Calculated properties

- C in Fd-3m, substitutional N atom next to a substitutional N atom, charge 0, atom: N with 3 C at 1.44 to 1.45 Å, part of the defect: HSE06 ΔSCF on r2SCAN geometries (remark: such values missed their lab check) N 1s XPS chemical shift vs. N on the C site (q = +1) -4.41 eV
- Sc<sub>2</sub>RuSi<sub>2</sub> (scandium ruthenium silicide) in C2/m, structure optimized with r2SCAN, axes chosen so that a > c > b: PBEsol + Boltzmann transport with a constant mean free path (remark: the same calculation in r2SCAN missed its lab check; a component's sign depends on the scattering that is assumed; so anisotropic that a polycrystal's value can lie far from the mean) ordinary Hall coefficient R<sub>0</sub> in the weak-field limit at 295 K, averaged over directions (negative for electron-like carriers) 0.781 ×10⁻¹⁰ m³/C
- perovskite-type LaScO<sub>3</sub>, monodomain Pnma phase, (110) film biaxially strained by +2%, pseudocubic setting with a ≤ b, fixed-strain response at 0 K: r2SCAN+rVV10 with PBEsol's Born charges and ε∞ (remark: not checked against measurements) large-signal out-of-plane permittivity over ±1 MV/cm 30.9, electric-field-induced polarisation normal to the film plane at 1 MV/cm 2.65 μC/cm², volumetric energy storage density (ESD) at 1 MV/cm applied across the film thickness 1.32 J/cm³
- Mo in Im-3m, unsupported (100) film with a thickness of 0.63 nm, made, thickness: 4 atomic layers, adsorbate: H (ordered, top side only), coverage: 10.1 atoms/nm²: RPBE on rescaled r2SCAN geometries DOS(E<sub>F</sub>) normalised by the number of atoms in the conductor 1.07 states/(eV atom)
- atomic N adsorbed on fluorinated anatase TiO2(101), with 5.2 terminal F and 5.2 bridging F per nm², adsorbate density 0.86 nm^-2: r2SCAN+rVV10 (remark: a bond of the surface opens) shortest adsorbate–surface N–Ti distance 2.01 Å, shortest adsorbate–surface N–O distance 1.29 Å
- 4H-SiC, Ni incorporated on the Si sublattice, 4H polytype, charge 0, spin 1, on the hexagonal site of Si, about Cs symmetry, nucleus: Ni with 4 C at 1.95 to 1.97 Å, part of the defect and with the most spin: PBEsol on HSE06 geometries (remark: not checked against measurements) nuclear quadrupole coupling constant e²qQ/h of ⁶¹Ni 31.0 MHz
- NH<sub>2</sub>/NH<sub>3</sub>-terminated AlN(0001), with NH<sub>2</sub> on 3/4 and NH<sub>3</sub> on 1/4 of the topmost Al atoms, reaction N-H* + Mo(NMe2)4 → N-Mo(NMe2)3* + HNMe2 (Mo(NMe2)4 = tetrakis(dimethylamido)molybdenum), 1.00 nm² surface unit cell, gas-phase pressure of 10 Pa: transition-state theory on r2SCAN+rVV10 (remark: this method missed its lab check on sticking probabilities; a lower path may exist; crowded by its periodic images; its electronic state is in doubt; the polar slab has an unscreened field) E<sub>a</sub>(from adsorbed state, 250 °C) in the Arrhenius rate law 1.56 eV, lg(A/s⁻¹) for the forward reaction of the adsorbed reactant, T = 250 °C 9.0, base-10 logarithm of the unimolecular rate constant from the adsorbed state in s⁻¹ at 250 °C -6.0, log10 of the fraction of impinging molecules that react at 250 °C -18.0
- bare W(110) against amorphous Si<sub>3</sub>N<sub>4</sub> having 4.3 NH<sub>2</sub> and 4.3 NH sites per nm², initial uptake of Si2Cl6 after the inhibitor (dimethylamino)trimethylsilane (100 Pa; a layer with a one-molecule gap in each cell wherever it stays), 10 Pa precursor partial pressure: transition-state theory on rev-vdW-DF2//r2SCAN+rVV10 (no better than guessing on published processes) (remark: this method missed its lab check on sticking probabilities; first steps on ideal surfaces, not a film's selectivity; one patch of a glass that a learned potential made; the slab has a lower form; this approach missed its lab check on selectivity; uptake on W(110) may be too high) log10 uptake rate on W(110) minus log10 uptake rate on Si<sub>3</sub>N<sub>4</sub> at 250 °C 2.5, log10 uptake rate on W(110) minus log10 uptake rate on Si<sub>3</sub>N<sub>4</sub> at 400 °C 3.4, log10 uptake rate on W(110) minus log10 uptake rate on Si<sub>3</sub>N<sub>4</sub> at 550 °C 3.9
- amorphous SiO<sub>2</sub> surface with an OH density of 4.1 nm⁻², methoxo(methyl)bis(methylcyclopentadienyl)hafnium adsorbed, supercell area of 1.45 nm²: optB88-vdW//r2SCAN+rVV10 (remark: not checked against measurements; one patch of a glass that a learned potential made; the reference surface relaxed to a lower form; the slab has a lower form) energy change on adsorption of the intact molecule (negative if bound) -1.84 eV
- the gas-phase ligand exchange TaF5 + AlH3 → TaHF4 + AlH2F: ωB97X-D3(BJ) d(Ta–H) of the new bond in the first product 1.75 Å, BO_Mayer(Ta–H) of the new bond in product 1 0.98, net atomic charge of Ta in the first product by Hirshfeld partitioning 0.94 e, d(Al–F) of the new bond in the second product 1.66 Å, MBO of the newly formed Al–F bond in product 2 1.08, Hirshfeld atomic charge of Al in the second reaction product 0.61 e
- vapor-phase oxidative addition (OA) step RhCl(CO) + H<sub>2</sub>O → RhH(OH)Cl(CO): transition-state theory with Eckart tunneling on CCSD(T)//ωB97X-D3(BJ) (remark: the same calculation in ωB97M-V missed its lab check on rates; needs a change of spin, so may be far slower; may be far slower at low pressure; its basis overbinds saddles with such heavy atoms, so the barrier is probably too low) log₁₀ k<sub>∞</sub> at 100 °C (singlet PES, k<sub>∞</sub> in cm³ molec⁻¹ s⁻¹) -17.0, log₁₀ k<sub>∞</sub> at 200 °C (singlet PES, k<sub>∞</sub> in cm³ molec⁻¹ s⁻¹) -16.1, log₁₀ k<sub>∞</sub> at 300 °C (singlet PES, k<sub>∞</sub> in cm³ molec⁻¹ s⁻¹) -15.5, log₁₀ k<sub>∞</sub> at 400 °C (singlet PES, k<sub>∞</sub> in cm³ molec⁻¹ s⁻¹) -15.0
- bare CoSi2(111), ending in a Si-Co-Si trilayer, surface Si atom (bonded to 3 Co and 2 Si, and to C and Mg of the adsorbate; level with the adsorbate-free surface's top heavy atom) beside intact adsorbed MgCp2, coverage 0.91 per nm²: r2SCAN+rVV10 (remark: partly dissociated, with a bond stretched by over 18%) shortest Si–Co bond 2.23 Å, distance from Si to its farthest bonded Co neighbor 2.26 Å, shortest Si–Si bond length 2.60 Å, maximum bond distance r<sub>max</sub>(Si–Si) 2.61 Å, silicon–carbon bond distance to the adsorbate 2.08 Å, silicon–magnesium bond distance to the adsorbate 2.86 Å
- organosilicate glass (SiCOH) with one methyl group to each Si (modelled as Si22C22O33H66), reaction Si-CH3 + H2O → Si-OH + CH4 of one molecule with one Si-CH3 bond, at one 1.84 Å bond picked for a low transition state, with the attacked Si bonded to 3 O and 1 C, and the leaving C to 3 H and 1 Si at angles of 111°, 111° and 112° to the bond: transition-state theory on r2SCAN+rVV10 (remark: not checked against measurements; the glass is a bond-switching model; no tunnelling or back reaction) log10(A/s⁻¹) at 25 °C (ZPE term included in A) 14.0, log10 of the rate constant in s⁻¹ from the pre-reaction complex at 400 °C -1.8, log10 of the reaction rate per bond in s⁻¹ at 400 °C, in equilibrium with the gas at 1 bar -5.6, log10(A/s⁻¹) at 400 °C (ZPE term included in A) 12.6, log10 of the rate constant in s⁻¹ from the pre-reaction complex at 900 °C 3.9, log10 of the reaction rate per bond in s⁻¹ at 900 °C, in equilibrium with the gas at 1 bar -0.9
- CCCC(ads) on Al<sub>3</sub>Ta(110) with Al termination: rev-vdW-DF2 net charge of the adsorbed species by Bader analysis -4.72 e, ΔWF on adsorption, 1.4 nm² per adsorbate 0.14 eV, maximum harmonic vibrational wavenumber of the adsorbate 1180 1/cm
- bare W(110) surface, reaction AlMe2(OiPr) → AlMe(OiPr)* + Me* (AlMe2(OiPr) = isopropoxodimethylaluminium) at a full inhibitor layer of acetic acid (bound by AcOH → C2H3O2* + ½ H2; 7.4 per nm²), supercell area of 1.48 nm²: rev-vdW-DF2//r2SCAN+rVV10 (remark: not checked against measurements; from a constrained structure, not a true saddle; the inhibitors move aside, over an unknown barrier) ΔE‡ relative to the separated reactants 5.67 eV, activation barrier from the adsorbed state 6.93 eV, TS energy on the inhibited surface relative to that on the uninhibited surface, each at its best site 8.22 eV
- gaseous Hf(NMe2)3(OH), name: tris(dimethylamido)(hydroxo)hafnium: ωB97M-V without VV10//ωB97X-D3(BJ) (remark: not checked against measurements) average static electronic dipole polarizability 22.6 Å³
- inward nitrogen diffusion at IrSi(011) (Si-terminated), axes b < a < c, 1.3 N atoms/nm², from its most stable site on the surface to that up to 2.15 Å deep: BEEF-vdW on rescaled rev-vdW-DF2 geometries (remark: not checked against measurements; a whole plane shifted sideways, so it may depend on the slab's size) ZPE-uncorrected overall barrier 2.02 eV
- c-BAs, Sn incorporated on the As sublattice, charge -1, defect conc. 1E20 cm-3, w/o free-carrier scattering: HSE06 (partly with r2SCAN force constants) + T-matrix and Boltzmann transport (remark: the same calculation in r2SCAN missed its lab check on dopants that give free carriers) 200 K lattice thermal conductivity 275 W/(m·K), 400 K lattice thermal conductivity 170 W/(m·K), 600 K lattice thermal conductivity 133 W/(m·K)
- gas-phase reaction Al(CH3CH(CH3)O)(CH3)2 + cyclo[OSiH2OSiH2OSiH2OSiH2] → Al(OSiH2OSiH2OSiH2OSiH2OCH(CH3)2)(CH3)2, second reactant: a molecular model of a siloxane ring of four Si; surface modeled: silica: ωB97X-D3(BJ) (remark: the new group bends back onto the metal, which a surface may not allow; the bond is only partly broken in the product) Δ<sub>r</sub>S(298 K, 1 bar) -223.9 J/(mol K), zero-point energy correction to the reaction enthalpy 10.6 kJ mol⁻¹
- HfZrO4 in Pc, Ga on Hf's site, polar orthorhombic phase, Hf and Zr in alternate (001) planes, charge 0, spin 1/2, about C1 symmetry, nucleus: Ga with 6 O at 1.98 to 2.05 Å, part of the defect, 2.03 Å from the atom with the most spin: DFT-HSE06 (remark: a lower, rearranged state exists) nuclear quadrupole coupling constant (NQCC) of gallium-69 12.8 MHz, EFG asymmetry parameter η 0.66, atomic spin population (Voronoi partitioning) -0.009 electrons, s-projected spin magnetization within the atom's PAW sphere -0.005 electrons, p-orbital spin population in the atom's PAW sphere -0.007 electrons
- the aqueous cleavage of the Si-N bond of SiH2(NH2)-NHSiH3 (a cluster model of hydrogen-rich nitride or polysilazane) by F⁻, 3 further explicit waters, etchant at 1 mol/L, associative path: r2SCAN-D4/SMD//B3LYP-D4 (remark: this method missed its lab check; the change with temperature is unreliable; ωB97M-V's Si-N barriers are far below those from measured etch rates) log₁₀(k<sub>TST</sub>/s⁻¹) per bond (80 °C, [etchant] = 1 M) 2.4
- B-Ta2O5 in C2/c, Na on Ta's site: G0W0 from r2SCAN + r2SCAN relaxation energies (remark: the host's gap is unsure; the carriers probably lie mostly on the host's atoms; a doubtful quasiparticle; not converged with the cell's size; not checked against measurements) ε(0/-) − E<sub>v</sub> 2.02 eV
- AlClF<sub>2</sub>···SiH<sub>2</sub>ClF product complex formed by gas-phase ligand exchange between AlF<sub>3</sub> and SiH<sub>2</sub>Cl<sub>2</sub>, multiplicity: singlet: PW6B95-D3(BJ)//ωB97X-D3(BJ) (remark: not checked against measurements) 298 K enthalpy referenced to the isolated reactants -90.1 kJ mol⁻¹
- single gas-phase pair of neutral Li and Ar atoms, lowest electronic state found, relative to the separated-atom limit: scalar-relativistic CCSD(T) (remark: not checked against measurements) interatomic potential at 1.2 Å 12.00 eV, interatomic potential at 1.3 Å 8.028 eV, interatomic potential at 1.4 Å 5.344 eV, interatomic potential at 1.5 Å 3.551 eV, interatomic potential at 1.6 Å 2.363 eV, interatomic potential at 1.8 Å 1.075 eV